| compound | space group | system | method | remark | result |
|---|---|---|---|---|---|
| monoclinic ZrO2 | P2_1/c | germanium dopant on a zirconium site next to a carbon dopant on an oxygen site, charge +4, at a 3-fold site of O, C1 symmetry, local vibrational mode: the highest of 3, mainly a stretch of O-C | PBEsol at r²SCAN's lattice | its lab check passed, but had no case like this | harmonic vibrational wavenumber 1508 cm-1 |
| hydroxylated α-cristobalite SiO2(101) (single silanols, 4.9 OH/nm²) | - | band of the rock of CH3 bonded to N (mixed with the bend of OH bonded to Si; antisymmetric N-C stretch of CH3 bonded to N; the 3rd highest in wavenumber of 3 such; one mode per cell) at the reacting site after the step O-H* + Mo(NMe2)4 → O-Mo(NMe2)3* + HNMe2, 1.6 nm² cell | rev-vdW-DF2 | such values missed their lab check in r2SCAN+rVV10; the product may have lower forms | ω_harm 994 cm-1 |
| Si(100)-(2×1), with one NH2 and one H on each dimer, and every NH2 on the same side of the row | - | band of the Si-N stretch of NH2 bonded to Si (2 modes per cell) at the reacting site after the step N-H* + SiMe3(NMe2) → N-SiMe3* + HNMe2, 1.2 nm² cell | DFT-PBEsol | the product may have lower forms | mean harmonic wavenumber weighted by IR intensity 772 cm-1 |
| HfO2(-111) (monoclinic, hydroxylated, terminal OH 2.3/nm², bridging OH 2.3/nm²) | - | band of the Hf-F stretch of F bonded to Hf and Mo (the higher in wavenumber of 2 such; 2 modes per cell) at the reacting site before the step O-MoF5* + H2O → O-MoF4(OH)* + HF (earlier: MoF6 binds at O-H and loses F as HF), 1.3 nm² cell | r²SCAN+rVV10 | such values missed their lab check in r2SCAN+rVV10; other bonds also changed, which the equation doesn't show; less sure, as it couples to atoms that were held | mean harmonic wavenumber weighted by IR intensity 470 cm-1; harmonic wavenumber after deuteration (H → D) 467 cm-1 |
| cubic ZnS | - | nitrogen dopant on a sulfur site, charge -1, Td symmetry, local vibrational mode: the 2nd highest of 2, mostly of atoms other than the defect's N, in a phonon gap | DFT-r2SCAN | its lab check passed, but had no case like this | harmonic vibrational wavenumber 237 cm-1; harmonic frequency calculated in the 64-atom host supercell with one k-point 237 cm-1 |
| AlN | - | interstitial hydrogen next to a hafnium dopant on an aluminum site, charge 0, Cs symmetry, local vibrational mode: the 2nd highest of 3 | HSE06 at r²SCAN's lattice | - | harmonic vibrational wavenumber 1471 cm-1 |
| hydroxylated alpha-Al2O3 (0001) carrying 15.3 × 10¹⁴ bridging OH/cm² | - | band of the bend of OH bonded to two Al (mixed with the bend of CH bonded to two C; the 4th highest in wavenumber of 4 such; one mode per cell) at the reacting site after the step O-H* + Hf(MeCp)2Me(OMe) → O-Hf(MeCp)2(OMe)* + CH4, 1.4 nm² cell | DFT-PBEsol | such values missed their lab check in r2SCAN+rVV10; the product may have lower forms; less sure, as it couples to atoms that were held | ω_harm 606 cm-1 |
| uncovered (110) face of molybdenum | - | band of the skeletal bend at N bonded to two C and two Mo (the higher in wavenumber of 2 such; one mode per cell) at the reacting site after the step NMe2* → MeN=CH2* + H* (earlier: NMe2 is adsorbed alone), 1.1 nm² cell | r²SCAN+rVV10 | such values missed their lab check in r2SCAN+rVV10; the product may have lower forms | ω_harm 537 cm-1; harmonic wavenumber after deuteration (H → D) 480 cm-1 |